Simulation summary

formula, space group, system, theory, remark, result
Sr2TiPbO6, R-3, -, PBEsol, doubtful, directional harmonic mean hole mass ⟨1/mh*⟩⁻¹ 1.823 m0
Cs2TlCl5, I4mm, under uniaxial strain of -0.75% in the [110] direction, LDA, -, "directional harmonic mean hole mass ⟨1/mh*⟩⁻¹ 1.577 m0; strain energy 0.086 meV/atom; σ (uniaxial, tension positive) -0.119 GPa"
ordered Ga0.2Al0.8P, I-4m2, -, vdW-DF-C09, -, directional harmonic mean hole mass ⟨1/mh*⟩⁻¹ 0.314 m0
Mg4ZnTe5, R3m, -, r2SCAN, -, directional harmonic mean hole mass ⟨1/mh*⟩⁻¹ 0.421 m0
C9H5F3MoO3, P1, under 4 GPa pressure, optB86b-vdW, doubtful, directional harmonic mean hole mass ⟨1/mh*⟩⁻¹ 5.865 m0
Mn3WO6, R-3, -1.5% axial strain along [11-20] at fixed cross-section, r2SCAN, not the ground state; doubtful, directional harmonic mean hole mass ⟨1/mh*⟩⁻¹ 2.260 m0
PbIn2SnO6, R-3, -, HSE06, doubtful, directional harmonic mean hole mass ⟨1/mh*⟩⁻¹ 1.476 m0
Na2AuGaF6, C2/m, +1% isotropic strain within the (100) plane, HSE06, doubtful, directional harmonic mean hole mass ⟨1/mh*⟩⁻¹ 6.197 m0